Relaxed structures from a DFT study of interstitial W in Ge4Se3S (P-1)

They can include metastable forms and reference structures, such as a clean host or a free molecule. Learned potentials proposed many of the starting structures, and made any amorphous part.

A periodic cell (Ge72S18Se54W, charge +3, atomic moments summing to 2.4 μB), relaxed in r2SCAN+rVV10:
145
Lattice="7.2487 8.5952 -10.8559 7.1351 8.7137 10.8612 10.3895 -8.62 10.8881" pbc="T T T"
S 5.45 6.338 -6.963
W 9.747 7.904 -6.9
Ge 7.482 6.83 -5.892
Ge 10.425 10.176 -5.812
Ge 10.26 7.37 -4.293
Ge 7.594 4.586 -4.099
Se 10.139 4.935 -3.854
Se 4.221 5.008 -3.839
S 12.526 7.907 -3.82
Se 9.531 7.903 -1.901
Se 10.593 2.135 -1.652
Se 7.154 5.069 -1.651
Se 11.912 10.821 -1.692
Se 4.71 2.163 -1.602
Se 13.06 5.018 -1.636
Ge 7.041 7.587 -1.487
Ge 8.066 1.825 -1.427
Ge 13.958 1.808 -1.396
Ge 2.176 1.928 -1.403
Ge 9.437 10.384 -1.368
Ge 11.756 13.412 -1.446
Ge 4.624 4.705 -1.335
Ge 10.562 4.65 -1.285
Ge 12.924 7.534 -1.349
Ge 11.881 1.049 1.333
Ge 10.882 6.806 1.34
Ge 16.738 6.873 1.335
Ge 5.955 0.979 1.446
Ge 17.744 1.066 1.407
Ge 8.492 3.878 1.419
Ge 14.368 3.925 1.42
Ge 13.341 9.716 1.43
Ge 15.732 12.749 1.468
Se 9.365 0.687 1.613
Se 15.235 0.699 1.64
Se 5.955 3.547 1.648
Se 11.833 3.59 1.609
Se 8.364 6.447 1.57
Se 14.222 6.48 1.598
Se 10.792 9.352 1.557
Se 16.634 9.416 1.628
Se 13.193 12.276 1.642
Se 17.724 3.609 1.682
Se 3.418 0.582 1.851
Se 15.697 15.303 1.911
S 4.286 -2.294 3.742
S 7.858 9.325 3.748
S 10.029 -2.24 3.783
Se 12.278 0.708 3.849
S 8.926 3.562 3.784
S 14.77 3.589 3.799
Se 5.438 6.503 3.842
Se 11.274 6.49 3.843
Se 17.134 6.532 3.847
S 13.723 9.343 3.795
Se 10.189 12.229 3.843
Se 6.447 0.697 3.9
Se 18.06 0.792 3.934
Se 16.08 12.29 3.915
S 3.173 3.617 3.969
Ge 10.245 9.68 4.046
Ge 12.393 -1.852 4.129
Ge 8.99 1.135 4.109
Ge 14.789 1.155 4.117
Ge 11.316 3.932 4.102
Ge 5.595 3.986 4.128
Ge 7.957 6.915 4.055
Ge 13.804 6.915 4.094
Ge 19.663 6.91 4.149
Ge 16.114 9.715 4.124
Ge 12.706 12.6 4.122
Ge 6.624 -1.841 4.159
Ge 17.15 3.988 4.15
Ge 18.606 12.61 4.168
Ge 16.777 1.832 6.569
Ge 9.962 7.526 6.644
Ge 6.275 -4.039 6.709
Ge 8.725 -1.054 6.708
Ge 14.402 -1.09 6.709
Ge 11.008 1.751 6.698
Ge 13.456 4.748 6.702
Ge 7.539 4.84 6.744
Ge 19.353 4.927 6.721
Ge 15.806 7.556 6.716
Ge 18.314 10.483 6.715
Ge 12.078 -4.02 6.766
Ge 5.187 1.684 6.802
Ge 12.333 10.532 6.751
Se 8.783 -3.594 7.024
S 16.862 -0.633 6.981
Se 7.597 2.227 6.961
Se 13.514 2.191 7.008
Se 19.326 2.304 6.997
S 9.951 5.134 7.022
S 15.842 5.136 7.045
Se 18.335 7.943 7.038
Se 6.586 8 7.017
Se 12.452 7.968 6.982
S 14.737 10.901 7.042
S 11.098 -0.662 7.075
S 21.743 5.157 7.084
S 20.69 10.857 7.079
Se 16.46 2.205 9.116
Se 8.168 -0.666 9.211
Se 14.067 -0.692 9.215
Se 10.528 2.23 9.198
Se 7.042 5.127 9.248
Se 12.936 5.086 9.197
Se 18.818 5.068 9.218
Se 15.363 7.995 9.225
Se 9.413 8.059 9.223
Se 9.238 -6.446 9.268
Se 11.679 -3.556 9.267
Se 21.255 7.974 9.26
Ge 16.287 4.744 9.41
Ge 10.418 4.76 9.381
Ge 9.162 -3.906 9.544
Ge 11.537 -1.012 9.461
Ge 13.965 1.841 9.512
Ge 8.031 1.854 9.517
Ge 12.867 7.611 9.469
Ge 6.875 7.668 9.523
Ge 18.737 7.603 9.556
Ge 10.558 7.114 11.427
Ge 15.391 -1.826 12.232
Ge 14.291 3.987 12.229
Ge 20.195 3.968 12.231
Ge 11.921 1.109 12.268
Ge 17.8 1.07 12.274
Ge 16.704 6.851 12.269
Ge 13.006 -4.802 12.386
Ge 22.666 6.88 12.352
Se 12.898 -2.243 12.539
Se 15.281 0.722 12.475
Se 11.78 3.633 12.517
Se 17.668 3.614 12.468
Se 14.2 6.516 12.513
Se 20.136 6.498 12.508
S 12.374 0.713 14.639
Se 14.713 3.639 14.724
Ge 14.765 1.086 14.966
Ge 17.243 4.048 14.965
Ge 14.45 -1.002 17.615
Ge 16.899 1.934 17.637
S 19.286 2.277 17.976

A periodic cell (Ge72S18Se54W, charge -4), relaxed in r2SCAN+rVV10:
145
Lattice="7.2487 8.5952 -10.8559 7.1351 8.7137 10.8612 10.3895 -8.62 10.8881" pbc="T T T"
Se 7.924 9.256 -7.063
S 5.588 6.339 -7.042
Ge 8.028 6.744 -6.728
Ge 7.51 4.621 -4.115
Ge 9.983 7.627 -4.129
Ge 12.343 10.443 -4.089
Se 9.025 10.704 -4.023
Se 4.243 4.798 -3.851
Se 10.046 5.05 -3.858
S 12.381 7.999 -3.8
S 11.686 13.716 -3.809
Se 10.565 2.153 -1.66
Se 9.41 8.001 -1.662
Se 4.72 2.096 -1.553
Se 7.087 5.085 -1.647
Se 12.986 5.064 -1.634
Ge 6.842 7.631 -1.614
Se 11.913 10.86 -1.615
Ge 9.387 10.581 -1.472
Ge 11.807 13.437 -1.501
Ge 2.194 1.811 -1.39
Ge 8.051 1.789 -1.439
Ge 13.906 1.783 -1.396
Ge 4.566 4.666 -1.398
Ge 10.464 4.693 -1.372
Ge 12.828 7.624 -1.441
Ge 6.07 1.058 1.338
Ge 17.795 1.079 1.343
Ge 15.62 12.599 1.333
Ge 11.939 1.041 1.41
Ge 10.868 6.807 1.393
Ge 16.703 6.869 1.374
Se 11.717 3.595 1.548
Ge 8.45 3.878 1.456
Ge 14.257 4.03 1.479
Se 14.157 6.615 1.536
Ge 13.293 9.757 1.467
Se 3.569 0.677 1.621
Se 9.428 0.668 1.642
Se 5.889 3.59 1.616
Se 8.343 6.45 1.603
Se 10.752 9.355 1.612
Se 13.093 12.338 1.625
Se 15.571 15.127 1.635
Se 16.621 9.392 1.659
Se 15.316 0.725 1.792
Se 17.711 3.575 1.798
S 4.138 -2.219 3.792
S 9.971 -2.236 3.848
S 3.159 3.492 3.789
S 8.805 3.565 3.771
Se 5.398 6.476 3.8
S 7.851 9.316 3.797
S 13.651 9.474 3.784
Se 10.183 12.244 3.811
Se 6.447 0.71 3.854
Se 12.322 0.727 3.919
S 14.046 4.214 3.851
Se 11.26 6.479 3.887
Se 17.107 6.535 3.877
Se 16.039 12.286 3.852
Ge 3.171 1 4.124
Ge 8.979 1.219 4.133
Ge 5.583 3.944 4.123
Ge 11.535 3.916 4.1
Ge 13.833 6.715 4.091
Ge 7.922 6.881 4.09
Ge 19.584 6.953 4.14
Ge 10.248 9.692 4.1
Ge 12.708 12.556 4.133
Ge 6.52 -1.823 4.161
Ge 12.345 -1.786 4.174
Ge 15.986 9.715 4.158
Ge 18.549 12.664 4.166
Ge 15.021 1.038 4.382
Ge 17.367 3.88 4.396
W 15.371 3.146 5.5
Ge 14.902 -1.123 5.715
Ge 19.51 4.384 5.676
Ge 6.193 -4.013 6.741
Ge 8.681 -1.008 6.722
Ge 11.024 1.773 6.673
Ge 15.78 7.459 6.673
Ge 18.241 10.46 6.72
Ge 12.164 -4.046 6.773
Ge 16.897 1.794 6.82
Ge 7.559 4.82 6.816
Ge 13.311 4.8 6.846
Ge 9.953 7.526 6.762
Ge 12.294 10.562 6.791
S 17.038 -0.603 6.856
Se 8.713 -3.572 7.039
Se 7.618 2.251 7.018
Se 18.315 7.931 7.02
Se 6.596 8.011 7.036
S 11.045 -0.658 7.066
S 9.989 5.134 7.132
Se 12.442 7.958 7.07
S 14.704 10.925 7.061
S 20.634 10.872 7.087
Se 13.508 2.301 7.186
S 15.674 5.015 7.167
Se 18.792 5.053 9.126
Se 8.109 -0.655 9.204
Se 14.034 -0.692 9.151
Se 10.555 2.218 9.22
Se 15.352 7.969 9.207
Se 9.189 -6.435 9.288
Se 11.651 -3.556 9.262
Se 7.134 5.112 9.331
Se 9.489 7.995 9.275
Se 21.229 7.95 9.272
Se 16.503 2.147 9.371
Se 12.879 5.133 9.43
Ge 11.585 -0.984 9.461
Ge 8.06 1.875 9.515
Ge 10.379 4.76 9.504
Ge 18.698 7.502 9.538
Ge 6.986 7.642 9.544
Ge 9.133 -3.888 9.55
Ge 16.382 4.684 9.585
Ge 12.833 7.655 9.567
Ge 14.01 1.725 9.714
Ge 12.901 -4.662 12.234
Ge 15.314 -1.778 12.158
Ge 14.267 3.991 12.209
Ge 20.123 4.031 12.168
Ge 22.542 6.964 12.248
Ge 11.894 1.105 12.308
Ge 17.798 1.074 12.322
Ge 10.85 6.847 12.268
Ge 16.708 6.842 12.322
Se 12.81 -2.142 12.504
Se 11.752 3.634 12.529
Se 14.188 6.524 12.539
Se 20.048 6.561 12.531
Se 15.264 0.744 12.567
Se 17.63 3.623 12.563
S 12.352 0.773 14.693
Se 14.685 3.639 14.758
Ge 14.736 1.099 15.064
Ge 17.202 4.059 15.071
Ge 14.492 -1.191 17.632
Ge 16.885 1.913 17.668
S 19.252 2.245 17.985

A periodic cell (Ge72S18Se54W, charge -3, atomic moments summing to 0.8 μB), relaxed in r2SCAN+rVV10:
145
Lattice="7.2487 8.5952 -10.8559 7.1351 8.7137 10.8612 10.3895 -8.62 10.8881" pbc="T T T"
Se 7.917 9.278 -7.057
S 5.562 6.365 -7.025
Ge 7.999 6.755 -6.714
Ge 7.516 4.623 -4.123
Ge 9.994 7.617 -4.136
Se 9.025 10.726 -4.011
Se 4.242 4.814 -3.869
Se 10.052 5.053 -3.858
S 12.387 7.986 -3.806
S 11.665 13.713 -3.816
Se 10.561 2.155 -1.658
Se 7.079 5.105 -1.659
Se 9.407 8.002 -1.672
Se 4.718 2.1 -1.561
Se 12.985 5.064 -1.632
Ge 6.837 7.648 -1.606
Se 11.922 10.859 -1.62
Ge 9.402 10.576 -1.451
Ge 11.806 13.436 -1.504
Ge 2.192 1.808 -1.396
Ge 8.047 1.803 -1.437
Ge 13.896 1.794 -1.406
Ge 4.562 4.674 -1.414
Ge 10.462 4.695 -1.369
Ge 12.828 7.622 -1.443
Ge 6.067 1.054 1.334
Ge 17.804 1.065 1.349
Ge 15.614 12.607 1.337
Ge 11.925 1.044 1.38
Ge 8.45 3.889 1.439
Ge 10.849 6.816 1.376
Ge 16.681 6.838 1.383
Se 11.713 3.595 1.545
Ge 14.247 4.044 1.477
Se 14.13 6.629 1.54
Ge 13.284 9.774 1.465
Se 3.563 0.672 1.623
Se 9.42 0.668 1.639
Se 5.902 3.584 1.616
Se 8.327 6.455 1.599
Se 10.745 9.362 1.606
Se 13.086 12.358 1.626
Se 16.626 9.36 1.675
Se 15.57 15.13 1.654
Se 15.303 0.744 1.817
Se 17.725 3.56 1.77
S 4.142 -2.229 3.792
S 9.971 -2.237 3.84
S 3.171 3.491 3.79
S 8.82 3.56 3.764
S 14.044 4.24 3.849
Se 5.386 6.478 3.798
S 7.844 9.314 3.8
S 13.634 9.504 3.786
Se 10.18 12.24 3.815
Se 6.451 0.705 3.85
Se 12.32 0.726 3.894
Se 11.227 6.484 3.876
Se 17.104 6.453 3.893
Se 16.048 12.281 3.854
Ge 3.175 1.003 4.125
Ge 8.977 1.204 4.134
Ge 11.458 3.924 4.09
Ge 5.588 3.95 4.125
Ge 13.792 6.721 4.091
Ge 7.909 6.881 4.093
Ge 19.588 6.934 4.14
Ge 10.242 9.688 4.1
Ge 12.703 12.559 4.137
Ge 6.524 -1.834 4.151
Ge 12.336 -1.803 4.171
Ge 15.967 9.727 4.161
Ge 18.566 12.654 4.153
Ge 14.952 1.057 4.302
Ge 17.405 3.836 4.349
W 15.348 3.168 5.505
Ge 14.865 -1.07 5.749
Ge 19.518 4.391 5.677
Ge 6.193 -4.011 6.743
Ge 8.672 -1.016 6.726
Ge 11.027 1.74 6.652
Ge 15.776 7.51 6.673
Ge 18.235 10.472 6.719
Ge 12.16 -4.049 6.769
Ge 5.114 1.834 6.763
Ge 7.562 4.813 6.811
Ge 13.33 4.813 6.809
Ge 9.947 7.522 6.767
Ge 12.293 10.561 6.789
S 17.006 -0.546 6.863
Ge 16.928 1.839 6.865
Se 8.713 -3.575 7.034
Se 7.631 2.242 7.013
Se 18.31 7.941 7.021
Se 6.596 8.006 7.035
S 11.042 -0.675 7.059
Se 13.545 2.225 7.142
S 9.986 5.127 7.123
Se 12.442 7.955 7.058
S 14.702 10.929 7.06
S 20.627 10.873 7.082
S 15.684 5.064 7.157
Se 18.802 5.063 9.124
Se 8.109 -0.664 9.209
Se 14.034 -0.706 9.172
Se 10.57 2.206 9.197
Se 15.353 7.981 9.206
Se 9.181 -6.438 9.293
Se 11.649 -3.561 9.257
Se 7.131 5.101 9.324
Se 9.488 7.99 9.276
Se 21.228 7.961 9.279
Se 16.511 2.163 9.374
Se 12.904 5.087 9.384
Ge 9.13 -3.89 9.543
Ge 11.579 -0.992 9.459
Ge 8.073 1.863 9.511
Ge 10.394 4.746 9.488
Ge 18.7 7.511 9.54
Ge 6.985 7.629 9.537
Ge 12.839 7.619 9.55
Ge 16.4 4.708 9.587
Ge 14.007 1.721 9.691
Ge 15.304 -1.776 12.15
Ge 12.922 -4.664 12.229
Ge 14.273 3.976 12.213
Ge 20.128 4.015 12.175
Ge 11.895 1.084 12.31
Ge 17.794 1.066 12.329
Ge 10.848 6.841 12.272
Ge 16.711 6.841 12.313
Ge 22.538 6.947 12.285
Se 12.799 -2.149 12.501
Se 11.756 3.621 12.518
Se 14.192 6.514 12.529
Se 20.049 6.546 12.536
Se 15.258 0.744 12.56
Se 17.631 3.62 12.556
S 12.342 0.754 14.692
Se 14.683 3.635 14.757
Ge 14.732 1.09 15.058
Ge 17.204 4.052 15.062
Ge 14.489 -1.189 17.64
Ge 16.88 1.909 17.673
S 19.249 2.24 17.985

A periodic cell (Ge32S8Se24W, charge +2, atomic moments summing to 1.6 μB), relaxed in r2SCAN+rVV10 with forces of up to 0.13 eV/Å left:
65
Lattice="-11.7588 0.0165 -0.0215 3.5389 -2.9523 -10.8487 -3.7098 -11.5476 0.0072" pbc="T T T"
Ge -4.861 -4.5 -10.382
Ge -11.928 -13.395 -9.589
Ge -6.031 -13.463 -9.472
Ge -3.464 -10.557 -9.521
Ge -1.024 -7.672 -9.529
Ge -9.285 -10.65 -9.405
Ge -6.851 -7.525 -9.443
Ge 1.405 -4.795 -9.432
Se -2.659 -13.801 -9.291
Se -5.995 -10.893 -9.251
Se -3.535 -8.019 -9.266
Se -0.091 -10.885 -9.242
Se -9.358 -8.074 -9.204
Se -1.109 -5.154 -9.232
Se -8.57 -13.893 -9.058
Se -6.908 -4.974 -8.993
S -3.911 -5.198 -7.179
S -3.037 -10.906 -7.144
Se -6.461 -7.957 -6.995
Se -0.64 -8.01 -7.019
S -10.012 -5.202 -7.014
Se -7.903 -2.19 -7.022
Se -1.851 -2.213 -7.014
S -8.763 -10.896 -6.946
W -5.695 -3.636 -6.938
Ge -3.045 -13.319 -6.818
Ge -0.664 -10.538 -6.791
Ge -3.95 -7.575 -6.756
Ge -6.348 -10.488 -6.745
Ge -9.883 -7.62 -6.73
Ge -1.604 -4.741 -6.7
Ge -7.948 -4.69 -6.011
Ge -8.728 -12.982 -5.949
Ge -12.613 -12.768 -4.795
Ge -5.175 -4.144 -4.353
Ge -10.251 -9.597 -4.181
Ge -7.822 -6.931 -4.15
Ge 0.37 -4.012 -4.197
Ge -4.349 -9.732 -4.148
Ge -1.989 -6.975 -4.146
Ge -3.009 -1.217 -4.119
Se -10.199 -12.206 -3.995
S -8.916 -3.598 -4.002
Se -4.255 -12.302 -3.875
Se -5.292 -6.587 -3.857
Se -11.226 -6.513 -3.857
S -1.976 -9.383 -3.781
S -7.855 -9.322 -3.832
S -2.924 -3.614 -3.836
Se -5.879 -3.616 -1.925
Se -9.461 -0.655 -1.772
Se -10.772 -9.375 -1.661
Se -8.305 -6.443 -1.684
Se -11.73 -3.601 -1.672
Se -3.565 -0.686 -1.693
Se -4.89 -9.381 -1.638
Se -2.403 -6.483 -1.627
Ge -8.362 -3.936 -1.568
Ge -6.014 -1.144 -1.455
Ge -13.306 -9.668 -1.433
Ge -7.418 -9.67 -1.439
Ge -10.837 -6.827 -1.352
Ge -2.482 -3.964 -1.372
Ge -4.906 -6.842 -1.29
Ge -0.172 -1.09 -1.349

A periodic cell (Ge72S18Se54W, charge +2, atomic moments summing to 1.6 μB), relaxed in r2SCAN+rVV10:
145
Lattice="7.2487 8.5952 -10.8559 7.1351 8.7137 10.8612 10.3895 -8.62 10.8881" pbc="T T T"
S 5.391 6.36 -7.037
W 9.739 7.898 -6.903
Ge 7.421 7.042 -6.022
Ge 10.37 10.092 -5.905
Ge 10.265 7.373 -4.364
Ge 7.567 4.627 -4.139
Se 10.133 4.938 -3.887
S 12.524 7.905 -3.843
Se 9.536 7.907 -1.961
Se 10.578 2.159 -1.672
Se 7.146 5.079 -1.657
Se 11.919 10.821 -1.693
Se 4.694 2.179 -1.625
Se 13.036 5.04 -1.649
Ge 7.058 7.593 -1.471
Ge 11.746 13.391 -1.454
Ge 13.932 1.835 -1.424
Ge 2.159 1.94 -1.415
Ge 8.054 1.858 -1.449
Ge 4.621 4.727 -1.356
Ge 12.905 7.563 -1.399
Ge 9.45 10.392 -1.413
Ge 10.538 4.684 -1.332
Ge 11.854 1.037 1.321
Ge 10.866 6.807 1.325
Ge 16.72 6.86 1.327
Ge 5.933 0.968 1.443
Ge 17.664 1.002 1.394
Ge 8.467 3.87 1.413
Ge 14.346 3.93 1.412
Ge 13.312 9.731 1.405
Ge 15.701 12.754 1.459
Se 9.334 0.672 1.615
Se 15.141 0.707 1.595
Se 11.812 3.585 1.603
Se 8.35 6.441 1.564
Se 14.208 6.479 1.589
Se 10.763 9.358 1.563
Se 16.621 9.399 1.624
Se 13.174 12.285 1.623
Se 5.931 3.537 1.659
Se 17.696 3.564 1.671
Se 3.392 0.581 1.84
Se 15.671 15.31 1.912
S 4.26 -2.282 3.722
S 10.012 -2.262 3.762
Se 12.243 0.693 3.818
S 8.908 3.552 3.777
S 14.745 3.579 3.779
Se 5.416 6.48 3.833
Se 11.254 6.482 3.826
Se 17.116 6.521 3.833
S 7.85 9.321 3.75
S 13.71 9.348 3.768
Se 10.179 12.232 3.834
Se 6.425 0.678 3.893
Se 17.921 0.792 3.92
S 3.137 3.581 3.95
Se 16.064 12.284 3.898
Ge 12.369 -1.864 4.114
Ge 8.955 1.118 4.104
Ge 14.749 1.134 4.081
Ge 11.294 3.919 4.093
Ge 5.553 3.959 4.14
Ge 17.125 3.961 4.138
Ge 7.938 6.905 4.051
Ge 13.783 6.92 4.08
Ge 10.236 9.687 4.054
Ge 16.098 9.714 4.114
Ge 12.693 12.639 4.1
Ge 6.588 -1.86 4.193
Ge 16.749 1.852 6.631
Ge 9.936 7.534 6.643
Ge 6.255 -4.016 6.701
Ge 14.398 -1.067 6.7
Ge 8.714 -1.049 6.695
Ge 5.185 1.716 6.739
Ge 10.988 1.761 6.711
Ge 7.557 4.801 6.724
Ge 13.453 4.762 6.696
Ge 19.346 4.917 6.702
Ge 15.789 7.577 6.718
Ge 18.287 10.501 6.692
Ge 12.331 10.551 6.733
Ge 12.063 -4.011 6.761
Se 8.769 -3.592 7.016
Se 14.595 -3.594 7.03
S 16.825 -0.603 7.015
Se 7.64 2.214 6.979
Se 13.499 2.201 6.997
Se 19.315 2.296 6.966
S 9.955 5.142 7.027
Se 12.424 7.982 6.971
Se 18.321 7.953 7.016
S 14.724 10.926 7.03
S 11.084 -0.653 7.078
S 15.83 5.154 7.05
S 21.725 5.163 7.077
S 20.663 10.874 7.053
Se 9.217 -6.441 9.245
Se 8.157 -0.668 9.194
Se 14.038 -0.687 9.196
Se 10.542 2.232 9.219
Se 16.425 2.23 9.164
Se 7.03 5.124 9.219
Se 12.934 5.095 9.189
Se 18.811 5.087 9.205
Se 15.338 8.025 9.222
Se 9.391 8.074 9.211
Se 11.661 -3.555 9.258
Se 21.232 8 9.25
Ge 10.414 4.762 9.39
Ge 16.278 4.768 9.419
Ge 9.144 -3.899 9.527
Ge 11.517 -1.013 9.458
Ge 8.038 1.857 9.511
Ge 13.924 1.854 9.5
Ge 12.845 7.628 9.457
Ge 18.722 7.623 9.532
Ge 6.858 7.659 9.506
Ge 10.521 7.119 11.422
Ge 15.374 -1.849 12.222
Ge 14.279 3.979 12.219
Ge 20.174 3.952 12.221
Ge 17.794 1.042 12.273
Ge 11.907 1.09 12.255
Ge 16.669 6.839 12.262
Ge 22.582 6.888 12.298
Ge 12.977 -4.836 12.373
Se 12.881 -2.268 12.505
Se 15.269 0.699 12.48
Se 11.777 3.615 12.486
Se 17.661 3.584 12.463
Se 14.174 6.501 12.549
Se 20.072 6.482 12.496
S 12.366 0.701 14.63
Se 14.707 3.609 14.707
Ge 17.229 4.024 14.948
Ge 12.397 -1.7 14.975
Ge 14.752 1.059 14.964
Ge 11.338 4.032 14.991
Ge 14.428 -0.996 17.611
Ge 16.883 1.937 17.618
Se 16.956 -0.616 17.897
S 19.266 2.287 17.963

A periodic cell (Ge32S8Se24W, charge +2, atomic moments summing to 1.5 μB), relaxed in r2SCAN+rVV10:
65
Lattice="-11.7588 0.0165 -0.0215 3.5389 -2.9523 -10.8487 -3.7098 -11.5476 0.0072" pbc="T T T"
Ge -1.082 -7.583 -9.743
Ge -3.456 -10.585 -9.612
Ge -6.993 -7.668 -9.59
Ge -5.755 -13.48 -9.54
Ge -11.755 -13.3 -9.472
Ge -4.518 -4.898 -9.541
Ge 1.399 -4.719 -9.454
Ge -9.356 -10.507 -9.368
Se -3.587 -8.047 -9.445
Se -5.944 -10.944 -9.263
Se -7.032 -5.152 -9.261
Se -1.134 -5.056 -9.317
Se -8.28 -13.889 -9.207
Se -9.468 -7.995 -9.153
Se -2.464 -13.732 -9.126
Se -0.086 -10.806 -9.084
S -3.035 -10.852 -7.113
Se -6.475 -8.047 -7.053
Se -0.752 -7.715 -7.141
S -4.012 -5.314 -7.126
S -9.916 -5.068 -7.077
S -8.812 -10.907 -7.022
Ge -4.038 -7.656 -7.04
Se -1.775 -2.292 -7.021
Se -7.575 -2.241 -7.025
Ge -6.405 -10.599 -6.762
Ge -1.63 -4.919 -6.797
Ge -7.511 -4.773 -6.762
Ge -8.82 -13.29 -6.62
Ge -9.964 -7.453 -6.621
Ge 0.678 -1.838 -6.581
Ge -12.482 -10.865 -6.535
W -2.32 -9.005 -5.622
Ge -1.983 -6.567 -4.255
Ge -4.533 -9.829 -4.192
Ge -7.884 -6.935 -4.198
Ge -11.255 -3.898 -4.184
Ge -5.441 -3.941 -4.156
Ge -12.669 -12.628 -4.094
Ge -10.212 -9.704 -4.117
Ge -3.131 -1.167 -4.124
Se -4.323 -12.29 -3.856
Se -10.162 -12.249 -3.87
Se -5.375 -6.484 -3.922
Se -11.233 -6.43 -3.913
S -7.81 -9.342 -3.807
S -3.06 -3.561 -3.79
S -8.898 -3.504 -3.836
S -1.891 -9.344 -3.494
Se -2.449 -6.464 -1.751
Se -4.809 -9.357 -1.739
Se -8.356 -6.425 -1.724
Se -5.956 -3.57 -1.673
Se -11.836 -3.549 -1.692
Se -10.655 -9.337 -1.595
Se -9.407 -0.73 -1.574
Se -3.531 -0.665 -1.64
Ge -8.484 -3.893 -1.456
Ge -7.349 -9.673 -1.426
Ge -10.843 -6.814 -1.367
Ge -4.942 -6.829 -1.44
Ge -2.587 -3.938 -1.432
Ge -6.027 -1.04 -1.354
Ge -0.161 -1.053 -1.309
Ge -12.953 -9.93 -0.585

A periodic cell (Ge32S8Se24W, charge +2, atomic moments summing to 1.7 μB), relaxed in r2SCAN+rVV10:
65
Lattice="-11.7588 0.0165 -0.0215 3.5389 -2.9523 -10.8487 -3.7098 -11.5476 0.0072" pbc="T T T"
Ge -11.755 -13.376 -9.671
Ge -3.65 -10.481 -9.553
Ge -1.162 -7.654 -9.646
Ge -5.836 -13.348 -9.502
Ge -9.424 -10.555 -9.53
Ge -6.976 -7.642 -9.532
Ge 1.446 -4.847 -9.46
Se -0.19 -10.874 -9.447
Ge -4.48 -4.809 -9.409
Se -8.304 -13.81 -9.274
Se -2.434 -13.841 -9.267
Se -9.495 -8.04 -9.271
Se -3.673 -7.97 -9.252
Se -1.114 -5.131 -9.262
Se -7.017 -5.09 -9.194
Se -6.127 -10.842 -9.123
S -3.073 -10.885 -7.184
S -9.124 -11.002 -7.051
Ge -0.802 -10.43 -7.078
Se -0.741 -7.977 -7.117
S -9.957 -5.196 -7.086
Se -7.516 -2.165 -7.087
Se -6.605 -7.922 -7.009
S -4.05 -5.1 -7.044
Se -1.676 -2.17 -7.026
Ge -2.882 -13.315 -6.8
Ge -9.932 -7.619 -6.784
Ge -4.994 -1.874 -6.804
Ge -4.052 -7.535 -6.717
Ge -7.601 -4.817 -6.682
Ge -1.682 -4.694 -6.708
Ge -6.639 -10.458 -6.561
W -11.038 -11.637 -5.55
Ge -4.177 -9.81 -4.245
Ge -7.933 -6.869 -4.183
Ge -2.041 -6.859 -4.158
Ge -5.446 -3.94 -4.111
Ge 0.391 -3.936 -4.132
Ge -3.266 -1.106 -4.087
Ge -12.897 -12.554 -4.038
Se -3.708 -12.328 -3.949
Ge -10.085 -9.941 -3.907
Se -11.281 -6.479 -3.899
Se -5.421 -6.524 -3.916
S -9 -3.392 -3.873
S -7.853 -9.301 -3.82
S -1.893 -9.241 -3.821
S -3.08 -3.527 -3.841
Se -9.542 -12.474 -3.668
Se -4.809 -9.417 -1.759
Se -2.504 -6.404 -1.683
Se -8.395 -6.35 -1.701
Se -11.83 -3.585 -1.657
Se -10.685 -9.337 -1.621
Se -5.93 -3.686 -1.587
Se -9.181 -0.621 -1.594
Ge -13.216 -9.625 -1.471
Ge -2.622 -3.873 -1.466
Ge -8.504 -3.813 -1.476
Se -3.274 -0.724 -1.54
Ge -7.272 -9.743 -1.393
Ge -4.998 -6.862 -1.431
Ge -10.865 -6.758 -1.416
Ge 0.026 -1.06 -1.367
Ge -5.739 -1.239 -0.873

A periodic cell (Ge32S8Se24W), relaxed in r2SCAN+rVV10 with forces of up to 0.31 eV/Å left:
65
Lattice="-11.7588 0.0165 -0.0215 3.5389 -2.9523 -10.8487 -3.7098 -11.5476 0.0072" pbc="T T T"
Ge -3.706 -10.337 -10.217
Ge -5.896 -13.438 -9.542
Ge -9.413 -10.601 -9.464
Ge -6.986 -7.658 -9.531
Ge -1.078 -7.663 -9.519
Ge -11.789 -13.39 -9.418
Ge -4.535 -4.794 -9.448
Ge 1.354 -4.761 -9.416
Se -6.053 -10.899 -9.339
Se -3.598 -7.951 -9.337
Se -8.385 -13.818 -9.175
Se -9.479 -8.056 -9.23
Se -7.053 -5.131 -9.205
Se -1.168 -5.146 -9.194
Se -2.513 -13.796 -9.05
Se -0.149 -10.915 -9.042
S -3.156 -10.834 -7.453
S -8.819 -10.947 -7.091
S -9.937 -5.163 -7.087
S -4.124 -5.17 -7.074
Se -6.528 -8.029 -7.014
Se -0.629 -7.984 -6.965
Se -1.774 -2.243 -6.995
Se -7.613 -2.225 -6.942
Ge -6.444 -10.595 -6.808
Ge -4.029 -7.611 -6.794
Ge -8.794 -13.333 -6.672
Ge -9.887 -7.55 -6.742
Ge -7.565 -4.766 -6.72
Ge -1.764 -4.766 -6.714
Ge 0.748 -2.146 -6.503
Ge -12.002 -10.462 -6.446
W -2.67 -11.187 -5.406
Ge -4.251 -9.416 -4.381
Ge -1.819 -6.991 -4.386
Ge -3.025 -1.255 -4.27
Ge -7.89 -6.923 -4.234
Ge -10.343 -9.607 -4.125
Ge -5.481 -3.936 -4.114
Ge 0.324 -3.835 -4.096
Ge -12.766 -12.565 -3.956
Se -10.307 -12.202 -3.865
Se -11.141 -6.558 -3.884
Se -5.399 -6.462 -3.852
S -1.972 -9.395 -3.753
S -7.915 -9.304 -3.848
S -3.093 -3.625 -3.782
S -9.051 -3.372 -3.811
Se -0.477 -1.078 -3.807
Se -4.891 -9.48 -1.806
Se -2.422 -6.564 -1.751
Se -8.411 -6.367 -1.668
Se -3.576 -0.693 -1.731
Se -10.813 -9.338 -1.574
Se -6.019 -3.532 -1.636
Ge -7.39 -9.737 -1.508
Se -11.884 -3.655 -1.535
Se -9.465 -0.649 -1.523
Ge -4.887 -6.967 -1.393
Ge -10.954 -6.805 -1.365
Ge -2.626 -4.055 -1.371
Ge -8.538 -3.806 -1.399
Ge -6.067 -1.011 -1.361
Ge -13.315 -9.645 -1.268
Ge -0.21 -1.111 -1.228
